Task: estimate the MACE-MPA-0 (machine-learned potential) result for CsRb3Pb2Sb4 in Amm2 (remark: without LO-TO splitting).
Answer: highest zone-center phonon 168 cm⁻¹

Task: estimate the r²SCAN result for TaRuCoGa in F-43m (+1% biaxial strain in the (111) plane).
Answer: volume 14 Å³ per atom